compound; space group; system; functional; remark; result; experimental value
CdTe; -; -; r²SCAN+D3(BJ); -; "calculated largest eigenvalue gap in the neighborhood of the Fermi level 1.152 eV; calculated E_LUMO − E_HOMO 1.152 eV"; band gap = 1.5 eV (bulk)
(101) tetragonal TiNi2Si3 surface; I4/mmm, no. 139; film 11.0 angstroms in thickness; r²SCAN+rVV10; doubtful: it includes the strain energy of another functional's geometry; surface energy 2.2 J/m2; -
tetragonal CrGeO4; I41md, no. 109; -; HSEsol; -; magnetic moment per atom 0.3 μB/atom; -
(010) monoclinic In4AlP2Sb3 surface; Cm, no. 8; film 6.5 angstroms in thickness; DFT-HSE06; -; calculated band gap 0.9 eV; -
Mg4Au3As; R-3m; -; MS-B86bl; -; electronic DOS in a window of about ±0.2 eV centered on the Fermi energy 0.287 states/eV per atom; -
monoclinic Ca6Sc2N2BiSb3; C2, no. 5; -; DFT-r2SCAN; -; "average distance from Sb to its 9 nearest neighbors 3.244 angstrom; average distance from Bi to its 9 nearest neighbors 3.260 angstrom"; -
(001) monoclinic Rh2Ga5 surface; C2/c, no. 15; film 10.7 angstroms in thickness; DFT-HSE06; -; electronic DOS in a window of about ±0.2 eV centered on the Fermi energy 0.230 states/eV per atom; -
monoclinic Pd2Au7CuSn6; Pm, no. 6; -; DFT-r2SCAN; doubtful: the cells may differ in a second way, such as a distortion that only some of them made, so their differences needn't come from the stated change; "lattice parameter a 7.890 angstrom; lattice parameter b 4.356 angstrom; c lattice constant 9.658 angstrom"; -